DFT results

## V3O4F2 [Pmn21]
r²SCAN+U results
density: 4.46 g/cc
energy above the lowest-energy combination of other phases: 16 meV per atom

## FePd2Pt5 [I4/mmm]
r²SCAN results
density: 17.33 g/cc
energy above the lowest-energy combination of other phases: -11 meV per atom
cohesive energy Ec: 5.35 eV per atom
total DOS at the Fermi energy: 0.79 per eV per atom

## YScSe3 [Pnma]
r²SCAN results
density: 5.07 g/cc
energy above the lowest-energy combination of other phases: 22 meV per atom
cohesive energy Ec: 5.21 eV per atom

## Nd4ZnS3 [I4/mmm]
r²SCAN results
density: 6.20 g/cc
energy above the lowest-energy combination of other phases: -2 meV per atom
total DOS at the Fermi energy: 0.35 per eV per atom

## Sr3Ag2O5 [I-4m2]
HSE results
density: 5.58 g/cc
energy above the lowest-energy combination of other phases: 125 meV per atom

## YMoN2 [Pnma]
r²SCAN results
density: 7.36 g/cc
energy above the lowest-energy combination of other phases: -57 meV per atom
cohesive energy Ec: 6.14 eV per atom
total DOS at the Fermi energy: 0.08 per eV per atom

## Th4SbTe3 [P4/mmm]
r²SCAN+rVV10 results
density: 10.46 g/cc
energy above the lowest-energy combination of other phases: 16 meV per atom
cohesive energy Ec: 5.68 eV per atom
total DOS at the Fermi energy: 0.52 per eV per atom

## Ti3Zn2Ga [Cmmm]
r²SCAN results
density: 6.16 g/cc
energy above the lowest-energy combination of other phases: 12 meV per atom
cohesive energy Ec: 3.67 eV per atom
total DOS at the Fermi energy: 0.43 per eV per atom